- Ru substituting for Sc at the coincidence interface of Al3Sc(111) with N-terminated WC-type TaN(0001), one solute atom per 0.87 nm², matched at 1:4 surface cells, rotated by 0°, TaN strained by -1.6% and -1.6%: RPBE (remark: not checked against measurements; an idealized interface, with no sites tried inside the TaN) segregation energy from a substitutional site in bulk Al3Sc (negative if bound) (most stable site) -0.36 eV